Calculated properties

transition-state theory on r2SCAN+rVV10 gives the etch step (*O)2SiF2 + COF2(g) → (*O)SiF3 + *OCOF (COF2 breaking the Si-O back bond) on α-quartz SiO2(0001) surface with 9.7 F atoms/nm² (simulation box with 1.44 nm² in-plane area) (remark: this method missed its lab check on barriers) a log10 of the rate of crossing the barrier in s⁻¹ (from the gas at 1 Torr, per free site, 25 °C) of -31.9, a log10 of the rate of crossing the barrier in s⁻¹ (from the gas at 1 Torr, per free site, 250 °C) of -18.1, a log10 of the rate of crossing the barrier in s⁻¹ (from the gas at 1 Torr, per free site, 600 °C) of -10.6, a log10 of the rate constant of crossing the barrier in s⁻¹ (from the adsorbed state, 25 °C) of -25.5, a log10 of the rate constant of crossing the barrier in s⁻¹ (from the adsorbed state, 250 °C) of -10.1 and a log10 of the rate constant of crossing the barrier in s⁻¹ (from the adsorbed state, 600 °C) of -1.9.